Calculated properties

| compound | space group | system | theory | result |
|---|---|---|---|---|
| Pt5Se9Te | Cm | -3.6% uniaxial strain along [001] | LDA | DOS within ~0.4 eV of EF 0.299 states/eV per atom |
| NbAl2Co | I4/mmm | spins ferromagnetic | WC | DOS within ~0.4 eV of EF 1.084 states/eV per atom; DOS spin polarization near EF -9.64 %; largest local spin magnetic moment μ_spin 0.530 μ_B |
| cubic PtSe2 | Pa-3 | - | HSE06 | DOS within ~0.4 eV of EF 0.459 states/eV per atom |
| trigonal SrFeCr2O8 | P-3m1 | -2% strain applied along the [11-20] axis | HSE06 | DOS within ~0.4 eV of EF 0.160 states/eV per atom; DOS spin polarization near EF -100 %; largest local spin magnetic moment μ_spin 4.050 μ_B |